Simulation summary

Y2ScAlO6 (space group P21/c) | HSE06 hybrid DFT | theoretical least direct gap: 6.47 eV | theoretical band gap with spin-orbit coupling: 6.30 eV